Computed values

HSE06 hybrid DFT predicts that tetragonal FeCo<sub>2</sub>AlC in P4/mmm, No. 123 (remark: doubtful: the run may have ended in a false, metastable or unconverged electronic or spin state) has a total magnetic moment per atom of 0.96 μB/atom.